Calculated properties

Q: What does HSE06 give for interstitial boron in an a-Al2O3 stack contacted on both sides by TiN(001) electrodes, with an O excess of 5.2 nm⁻² (2.5 Å from the terminating plane of the electrode at interface 1, density per area 8.6×10¹³ cm⁻²) (remark: one site in one model)?
A: The electron transfer to the electrode from the defect (QTAIM/Bader), number of electrons is 1.07 and the Bader charge on B is 2.42 e.

Q: What does LAK give for interstitial Cl in a stack of amorphous HfO2 between TiN(001) electrodes (2.3 Å from the electrode's outer plane at interface 1, 8.6×10¹³ per cm²) (remark: one site in one model; the defect moves or rebonds away from this site)?
A: The electron transfer to the electrode from the defect (QTAIM/Bader), number of electrons is -0.45 and the Bader charge on Cl is -0.73 e.

Q: What does r2SCAN give for interstitial O in a stack of amorphous HfO2 and amorphous SiO2 between TiN(001) electrodes with 1.7 more O per nm² (9.4 Å from the electrode's outer plane at interface 1 (with the amorphous HfO2) and 2.8 Å from the boundary between the oxides, in the amorphous HfO2, 8.6×10¹³ per cm²) (remark: one site in one model; includes another atom's leaving its site)?
A: The electron transfer to the electrode from the defect (QTAIM/Bader), number of electrons is -0.94, the Bader charge on O is -1.36 e and the nearest-neighbour distance of the O atom (O–Hf) is 2.050 Å.